Computed values

Na$_{6}$PoO$_{5}$ [I4mm] was studied in DFT (r2SCAN), where its ΔE(VB1–VB2) equals 1.40 eV.
C$_{12}$H$_{20}$F$_{2}$GeN$_{2}$O$_{2}$ [C2/c] was studied in r²SCAN+rVV10, where its ΔE(VB1–VB2) equals 0.00 eV.
C$_{13}$H$_{9}$Cl$_{2}$N$_{5}$O$_{2}$S [P-1] was studied in r²SCAN+rVV10, where its ΔE(VB1–VB2) equals 0.08 eV.
Within DFT (r2SCAN), KScF4 [C2/m] is found to have a ΔE(VB1–VB2) of 0.00 eV.
Within DFT (r2SCAN), apatite-type strontium chlorophosphate is found to have a ΔE(VB1–VB2) of 0.00 eV.
NASICON lithium titanium phosphate was studied in DFT (r2SCAN), where its ΔE(VB1–VB2) equals 0.02 eV.
Within r²SCAN+rVV10, K$_{2}$LiSrBr$_{5}$ [Cmc2$_{1}$] is found to have a ΔE(VB1–VB2) of 0.00 eV.
Within r²SCAN+rVV10, Na$_{2}$BaSnS$_{4}$ [I-42m] is found to have a ΔE(VB1–VB2) of 0.17 eV.
SnP$_{2}$Se$_{3}$S$_{3}$ [R3] was studied in r²SCAN+rVV10, where its ΔE(VB1–VB2) equals 0.41 eV.
Sm3MgAlS7 [P63] was studied in DFT (r2SCAN), where its ΔE(VB1–VB2) equals 0.00 eV.
Within r²SCAN+rVV10, C15H12ClNO5 [P-1] is found to have a ΔE(VB1–VB2) of 0.00 eV.
C$_{2}$H$_{8}$ClN$_{5}$O [P-1] was studied in r²SCAN+rVV10, where its ΔE(VB1–VB2) equals 0.38 eV.
Within r²SCAN+rVV10, SrSn$_{5}$Te$_{6}$ [C2/m] is found to have a ΔE(VB1–VB2) of 0.17 eV.
Within DFT (r2SCAN), YRhO$_{3}$ [C2/c] is found to have a ΔE(VB1–VB2) of 0.01 eV.
Mg$_{2}$VO$_{3}$(PO$_{4}$) [Cm] was studied in DFT (r2SCAN), where its ΔE(VB1–VB2) equals 0.00 eV.
YAuOSe [P4/nmm] was studied in DFT (r2SCAN), where its ΔE(VB1–VB2) equals 0.00 eV.